gas-phase dissociative electron attachment e⁻ + Hf(NEt2)3 → Hf(NEt2)2 + NEt2⁻ by PBE0-D3(BJ)//ωB97X-D3(BJ) (remark: not checked against measurements) -> thermochemical threshold at 0 K 3.37 eV
bare molybdenum(110), reaction Zr(NMe2)4 → Zr(NMe2)3* + NMe2* (Zr(NMe2)4 = tetrakis(dimethylamido)zirconium), in-plane cell area 1.12 nm², pressure of the gas 10 Pa by transition-state theory on optB88-vdW//r2SCAN+rVV10 (remark: r2SCAN+rVV10 missed its lab check on sticking probabilities; a higher saddle may lie on the way; crowded by its periodic images) -> log10 of the rate constant from the adsorbed state in s⁻¹ at 250 °C 8.9
substitutional N at a top-layer Al site of the Al-terminated NiAl(100) surface, N displaced from the lattice site after relaxation by r2SCAN+rVV10 on rescaled rev-vdW-DF2 geometries (remark: the same calculation in rev-vdW-DF2 missed its lab check on pure metals; metastable, as the impurity lies over 1 eV lower away from the site; reference state: run without spin, though it may be magnetic) -> E$_{segr}$ from a like site at 5.7 Å depth to this site (negative if exothermic) -2.07 eV
bare copper(111), reaction aniline → NHPh* + H* (by N-H scission), in-plane cell area 0.88 nm², pressure of the gas 10 Pa by transition-state theory on optB88-vdW//r2SCAN+rVV10 (remark: r2SCAN+rVV10 missed its lab check on sticking probabilities) -> activation energy for reaction out of the adsorbed state from the Arrhenius equation at 250 °C 1.32 eV, log10 of the rate constant from the adsorbed state in s⁻¹ at 250 °C -0.2, log10 of the reverse rate constant in s⁻¹ at 250 °C 5.0, log10 of the reactive sticking probability at 250 °C -9.1